First-principles data

gas-phase reaction SiH3(NH2) → SiH2(NH2) + H / ωB97M-V//PBE0-D3(BJ) / bond dissociation enthalpy at 298 K: 381.2 kJ/mol / Gibbs free energy of reaction at 298 K and 1 bar: 347 kJ/mol / Gibbs free energy of reaction at 500 K and 1 bar: 323 kJ/mol / Gibbs free energy of reaction at 700 K and 1 bar: 298 kJ/mol
(101) surface of α-cristobalite SiO<sub>2</sub> with a single-silanol density of 4.9 nm⁻², surface O atom (bonded to Si, and to Al of the adsorbate; 0.3 Å below the adsorbate-free surface's top heavy atom) beside the adsorbed product of the step O-AlMe(OiPr)* + H → O-AlMe(OCMe2)* + H2 (earlier: AlMe2(OiPr) monomer binds at O-H and loses Me as CH4), coverage 0.61 per nm² / PBEsol ΔSCF on r2SCAN+rVV10 geometries (remark: its lab check passed, but had no case like this; the product may have lower forms) / BE(O 1s) relative to E<sub>vac</sub> of the surface prior to adsorption (single-line experimental calibration): 536.77 eV / ΔBE(O 1s) vs. the substrate peak: -1.17 eV
gas-phase dissociation MgHEt → MgH + C2H5 / r2SCAN-D4//ωB97X-D3(BJ) (remark: not checked against measurements) / bond dissociation energy D_0: 2.09 eV
[TaO(H<sub>3</sub>SiO<sub>4</sub>)(OH)<sub>3</sub>(H<sub>2</sub>O)]⁻(aq), octahedral, singlet, ligand bound by 1 O, protonated at O ×3; ligand, in any protonation state: silicate / ωB97M-V/SMD//B3LYP-D4 with 12 explicit outer waters / net IAO charge on the outer-sphere waters: -0.17 e
interstitial O in amorphous In-Ga-Zn-O with an In:Ga:Zn atomic ratio of 5:1:6, at a site where it rests at charge 0 as a peroxide ion, with O bonded to In at 2.17 Å, Zn at 2.21 Å, In at 2.55 Å, and O bonded to In at 2.13 Å, In at 2.38 Å, In at 2.41 Å, Fermi level at the conduction band minimum, against ½O2 / HSE06 (relaxed in HSE06) (remark: a learned potential made the glass; not checked against measurements, and a related check on crystals missed; one site in one model) / defect formation energy E^f[X^q] for q = 0: 0.51 eV / defect formation energy E^f[X^q] for q = -1: 0.21 eV / defect formation energy E^f[X^q] for q = -2: -0.55 eV
dopant–vacancy pair (Mg on Ti, vacancy on O) at the 180° domain wall parallel to (100) in tetragonal PbTiO<sub>3</sub>, with a and b clamped to SrTiO3, charge 0, defect at (0.5, 0.5, 0.5) and (0.5, 0.5, 0) of the non-polar parent's cell, one defect per 65 Å² of wall, wall moving held flat / PBEsol on r2SCAN+rVV10 geometries (remark: not checked against measurements; the defect partly reverses its neighbours) / energy barrier for the DW to step through the point defect, easy direction of motion: 0.173 eV / energy barrier for the domain wall to step through the defect in the harder direction: 0.184 eV / maximum cumulative energy rise as the domain wall passes the defect, easier direction: 0.421 eV / overall migration barrier of the domain wall past the defect in the harder direction: 0.589 eV
the reaction HCOOH* → HCOO* + H* on Rh(111) precovered with 6.0 Cl per nm², 1.01 nm² cell / harmonic transition-state theory on optB88-vdW//rev-vdW-DF2 (remark: the same calculation in rev-vdW-DF2 missed its lab check on clean surfaces' barriers; any barrier to entering the layer is left out) / log₁₀ of the reaction probability per gas-surface collision at 300 °C, without blocking by the layer: -1.0
N dangling bond (backed by two Si) near the interface of nitrided SiO2 on Si0.75Ge0.25(110) strained to Si, 0.3 Å into the amorphous SiO2 from interface 2, total charge 0, reaction: N• + H2 → N-H + H / r2SCAN + harmonic transition-state theory (remark: one path at one site in one model; the released atom ends up bonded, not free; the reactants have a lower arrangement; only H's modes are counted; no tunnelling; not checked against measurements) / k<sub>H</sub>/k<sub>D</sub> for the forward reaction at 125 °C: 3.9 / k<sub>H</sub>/k<sub>D</sub> for the forward reaction at 400 °C: 2.7
Al<sub>7</sub>GaN<sub>8</sub> (No. 8), carbon replacing gallium (C<sub>Ga</sub>), an ordered alloy / DD-RSH-CAM (remark: this method missed its lab check) / maximum stable charge state: 1 e / lowest charge state that is stable: -1 e
(Bi, Na) co-doped SrTiO<sub>3</sub> perovskite (1 Bi and 1 Na on Sr sites per 4 f.u.), lowest arrangement found, stress-free, space group Pm, pseudocubic axes a ≤ b ≤ c / r2SCAN+rVV10 (remark: not checked against measurements; the cell is polar, so this may be a frozen ferroelectric's response; omits the quantum motion that keeps real SrTiO3 non-polar; includes local shifts around the defects) / point-charge polarization with formal ionic charges: 39.9 μC/cm²
neutral Ge atom interacting with a neutral Hf atom in vacuum, lowest electronic state found, relative to the separate atoms / scalar-relativistic r2SCAN (remark: not checked against measurements; lacks spin-orbit coupling, which matters here) / V(r = 1.6 Å): 10.67 eV / V(r = 1.8 Å): 2.616 eV / V(r = 2 Å): -0.997 eV / V(r = 2.2 Å): -2.363 eV
Ga<sub>2</sub>O<sub>3</sub> with an amorphous structure, O atom (bonded to 3 Ga; 2.39 Å from the defect) at an O vacancy holding one H (charge -1; as H on metal; the missing O was bonded to 3 Ga; nearest metals Ga at 1.1 Å, Ga at 1.6 Å, Ga at 2.5 Å, Ga at 3.1 Å and Ga at 3.4 Å) / HSE06 on r2SCAN geometries (remark: such values missed their lab check; a learned potential made the glass; metals trap two of the electrons, and in HSE06 such forms are almost never as stable as charge +1) / nuclear quadrupole coupling constant C_Q of ¹⁷O: 6.80 MHz
SrAg2Si2 (I4/mmm) / TASK (remark: not checked against measurements) / Fermi surface area (both spin channels included): 19.8 Å⁻² / v<sub>F</sub> (Fermi-surface average): 9.64 ×10⁵ m/s / density of states at the Fermi level: 0.261 states/(eV atom)
a free-standing (110) film of 8 cation layers cut from cubic (fluorite, Fm-3m) CeO2, with 4 HF taken up on each face per 42 Å² cell / r2SCAN+rVV10 (remark: not checked against measurements) / tensile surface stress along the 5.43 Å in-plane lattice vector (compression negative): 0.08 N/m / τ<sub>⊥</sub> (surface stress normal to the 5.43 Å cell edge, tension positive): -0.52 N/m / magnitude of the surface stress f<sub>xy</sub> (x along the 5.43 Å cell edge): 0.05 N/m
gaseous GaMe2(OiPr), name: isopropoxodimethylgallium / binary-encounter-Bethe (BEB) theory on Hartree-Fock orbitals with an ωB97M-V threshold (remark: not checked against measurements) / maximum total EI cross section: 18.2 Å² / electron energy at the peak of the ionisation cross section: 78 eV
gas-phase dimer dissociation [CuI]2 → 2 CuI / PBE0-D3(BJ)//ωB97X-D3(BJ) (remark: not checked against measurements) / bond dissociation energy D_0: 2.39 eV